First-principles data

Zn<sub>3</sub>Pd<sub>2</sub>Ca (Cmcm) / r²SCAN / plasma frequency 4.11 eV / rms Fermi velocity 5.60 ×10⁵ m/s / resistivity times mean free path 18.2 ×10⁻¹⁶ Ω m² / lowest plasma frequency 2.84 eV / highest plasma frequency 5.21 eV / resistivity times mean free path along best axis 12.3 ×10⁻¹⁶ Ω m²
Dy<sub>5</sub>Ge<sub>3</sub>B (P6<sub>3</sub>/mcm) / r²SCAN / plasma frequency 2.21 eV / rms Fermi velocity 2.40 ×10⁵ m/s / resistivity times mean free path 26.0 ×10⁻¹⁶ Ω m² / lowest plasma frequency 1.65 eV / highest plasma frequency 3.03 eV / resistivity times mean free path along best axis 13.8 ×10⁻¹⁶ Ω m²
Ga<sub>2</sub>Co<sub>4</sub>Zr<sub>3</sub> (C2/m) / r²SCAN / plasma frequency 2.28 eV / rms Fermi velocity 2.14 ×10⁵ m/s / resistivity times mean free path 22.4 ×10⁻¹⁶ Ω m² / lowest plasma frequency 1.61 eV / highest plasma frequency 2.79 eV / resistivity times mean free path along best axis 15.7 ×10⁻¹⁶ Ω m²
SnAu<sub>2</sub>Y (P6<sub>3</sub>/mmc) / r²SCAN / plasma frequency 4.63 eV / rms Fermi velocity 6.85 ×10⁵ m/s / resistivity times mean free path 16.6 ×10⁻¹⁶ Ω m² / lowest plasma frequency 3.56 eV / highest plasma frequency 5.08 eV / resistivity times mean free path along best axis 13.8 ×10⁻¹⁶ Ω m²